Calculated properties

* gas-phase oxidative addition of GeH4 to RhCl3 to form RhH(GeH3)Cl3: ωB97X-D3(BJ) (remark: a species has a lower, rearranged form) Rh Hirshfeld charge (product) 0.40 e